## TaNb3P3N (Pm)
revTPSS results
remark: doubtful: it includes the strain energy of another functional's geometry
energy of mixing ΔE<sub>mix</sub> (reference states: TaNb<sub>3</sub>N<sub>4</sub> and TaNb<sub>3</sub>P<sub>4</sub>, both in space group Pmm2): 167.4 meV/atom